* aluminum nitride (AlN), Zr-H pair (Zr_Al–H_i), charge -1, spin 1/2, about Cs symmetry, nucleus: Al with 4 N at 1.83 to 1.91 Å, 5.31 Å from the atom with the most spin: HSE06 (remark: the isotropic part lacks core polarization) principal ²⁷Al hyperfine value (smallest in size) 18.1 MHz, principal ²⁷Al hyperfine value (middle in size) 18.1 MHz, principal ²⁷Al hyperfine value (largest in size) 20.9 MHz